Calculated properties

LAK on r2SCAN geometries gives an O atom (bonded to 1 Ga and 3 Zn at 1.79 to 2.09 Å) in amorphous InGaZnO4 of low density (5.24 g/cm³) (defect-free, quenched sample 8) (remark: such values missed their lab check; a learned potential made the glass) a NQCC C_Q for ¹⁷O of -2.93 MHz.